NiCo2Pd (P3m1); PBEsol; lowest optical phonon at the zone centre (negative if imaginary) 83.10 cm⁻¹
cubic Laves phase Pt2Pu; WC; net magnetic moment 1.72 μB/atom